Ti₄AlC₂Se in #187; r2SCAN; intrinsic resistivity at 300 K 17.5 μΩ cm